At the r2SCAN+rVV10 level, OH-terminated a-SiO2 (rearranged) after substitution of F for 0.7 OH per nm² (1.45 nm² cell) (remark: from a provisional projection; one patch of a glass that a learned potential made) shows an ICOHP(F-Si), mean for added F bonded to 1 Si of -9.20 eV and a mean fluorine–silicon bond order (ICOBI) for added fluorine bound to 1 Si of 0.68.